DFT results

transition-state theory on r2SCAN+rVV10 (no better than guessing on published processes) gives the initial uptake of bis(cyclopentadienyl)ruthenium after the inhibitor acetylacetone (enol) (100 Pa; a full layer wherever it stays) on bare Ru(0001) as against amorphous SiO2 with 4.1 × 10¹⁴ OH/cm² (precursor at 10 Pa) (remark: this method missed its lab check on sticking probabilities; first steps on ideal surfaces, not a film's selectivity; one patch of a glass that a learned potential made; the slab has a lower form; this approach missed its lab check on selectivity; uptake on Ru(0001) may be too high) a log10 of the uptake rate on Ru(0001) over that on SiO2 (150 °C) of 7.8, a log10 of the uptake rate on Ru(0001) over that on SiO2 (250 °C) of 5.4 and a log10 of the uptake rate on Ru(0001) over that on SiO2 (350 °C) of 3.8.